compound  space group  system  method  result
Li2Y2FeS5  P21/m  -  r²SCAN  density 3.32 g/cm³; energy above the convex hull of competing phases 33 meV per atom; cohesive energy Ec 4.86 eV per atom
TiNbF6  P-1  -  r2SCAN+U  density 3.27 g/cm³; energy above the convex hull of competing phases 70 meV per atom
Bi₂Te₅V  R-3m  -  r2SCAN+rVV10  density 7.26 g/cm³; energy above the convex hull of competing phases 105 meV per atom; cohesive energy Ec 3.09 eV per atom; DOS at EF 0.29 per eV per atom
CHfZr₂  C2/m  no spin  r²SCAN  density 8.17 g/cm³; cohesive energy Ec 6.80 eV per atom; DOS at EF 0.915 per eV per atom